Computed values

| compound | case | method | remark | activation energy for defect diffusion (charge +1, 100–400 °C) [eV] | log10 of the pre-exponential factor of the diffusion coefficient in cm²/s, q = +1, from 100 to 400 °C |
|---|---|---|---|---|---|
| H interstitial defect in amorphous InGaZnO₄ | S6 (168-atom structural model) | r2SCAN + transition-state theory | a learned potential made the glass; the activation energy is too high, to judge by measurements | 1.36 | -1.7 |